First-principles data

C2Ga2Mo3V [P3m1, No. 156] was studied in r2SCAN meta-GGA, where its plasma energy equals 4.51 eV, its root-mean-square Fermi velocity equals 4.42 ×10⁵ m/s, its bulk resistivity × electron mean free path equals 11.3 ×10⁻¹⁶ Ω m², its lowest plasma frequency ω_p equals 2.12 eV, its maximum plasma frequency equals 5.31 eV and its best-axis ρλ equals 8.36 ×10⁻¹⁶ Ω m².